Simulation summary

Task: estimate the HSE06+rVV10 on r2SCAN+rVV10 geometries result for one Co atom on free-standing monolayer 1H-MoTe2 with O in place of one Te of the upper face (where it lands from above, in a periodic sheet of 63 atoms).
Answer: HOMO level, with the atom-side vacuum level as zero -5.24 eV and LUMO energy referenced to vacuum at the atom-bearing face -3.93 eV

Task: estimate the r²SCAN result for a near-interface O vacancy in the nitrided SiO₂/4H-SiC system on the polar (0001) and (000-1) faces (2.3 Å into the amorphous SiO2 from interface 2, the C face, (000-1), of 4H-SiC against nitrided SiO2, at a site bonded to 2 Si, Fermi level at the VBM of 4H-SiC, against O2 molecules) (remark: one site in one model; not checked against measurements).
Answer: defect formation energy in charge state +1 5.49 eV and defect formation energy in charge state 0 5.71 eV

Q: What does r2SCAN on r2SCAN+rVV10 geometries give for intact adsorbed AlHMe2 on hydroxyl-terminated α-Al₂O₃(0001) at a bridging OH coverage of 15.3 nm⁻² (at a coverage of 0.73/nm²)?
A: The adsorbate-induced vacuum level shift relative to the adsorbate-free surface is 0.73 eV.

Q: What does GGA-PBEsol give for the band of the rock of CH3 bonded to Si (mixed with the antisymmetric Si-C stretch of CH3 bonded to Si; the 3rd highest in wavenumber of 3 such; 2 modes per cell) at the reacting site after the step O-H* + SiMe3(NMe2) → O-SiMe3* + HNMe2 on fully OH-covered Si-face 4H-SiC(0001) surface (one OH on each surface Si) (slab model with a cell area of 1.0 nm²) (remark: not checked against measurements; an idealized termination; the product may have lower forms)?
A: The infrared intensity I⊥ (per cell, field perpendicular to the surface plane) is 0.4 km/mol.

Q: What does CCSD(T)//ωB97X-D3(BJ) give for the gas-phase dissociative ionization e⁻ + Si(vinyl)Cl3 → Si(vinyl)Cl2 + Cl⁺ + 2 e⁻ (remark: not checked against measurements)?
A: The 0 K thermochemical limit for the reaction is 17.65 eV.

Task: estimate the HSE06 on r2SCAN geometries result for an O atom (bonded to 3 In and 1 Ga; 3.38 Å from the defect) at interstitial H (charge -1; as a hydroxyl; nearest metals In at 2.6 Å, Ga at 2.7 Å, In at 2.7 Å, In at 3.1 Å and Zn at 3.2 Å) in amorphous mixed oxide of indium, gallium and zinc in the atomic proportions 10:1:1 (remark: such values missed their lab check; a learned potential made the glass; metals trap two of the electrons, and in HSE06 such forms are almost never as stable as charge +1; includes a lasting rearrangement of the glass; the sign means little, as η is near 1).
Answer: ¹⁷O QCC (C_Q) -2.27 MHz

Q: What does optB88-vdW//rev-vdW-DF2 give for the reaction C2H4* → CH2CH* + H* on W(110) (remark: the same calculation in rev-vdW-DF2 missed its lab check)?
A: The activation energy from the adsorbed reactant is 0.34 eV and the ETS − E(gas-phase reactant) is -1.36 eV.

Task: estimate the r²SCAN result for an O atom (bonded to 1 In and 2 Ga; 2.45 Å from the defect) at interstitial H (charge -1; as H on metal; nearest metals Ga at 1.6 Å, Zn at 1.7 Å, Ga at 2.5 Å, Ga at 3.0 Å and In at 3.0 Å) in amorphous mixed oxide of indium, gallium and zinc in the atomic proportions 2:3:1 (remark: not checked against measurements; a learned potential made the glass; usually not the lowest form at this charge; includes a lasting rearrangement of the glass; without the cell's charged background, about 0.2 eV higher per unit of positive charge; with the core hole its sign may differ).
Answer: initial-state O 1s core-level binding energy shift relative to the O average in the defect-free film 0.05 eV and initial-state contribution to the O 1s binding energy shift, referenced to the same atom with no defect present -0.09 eV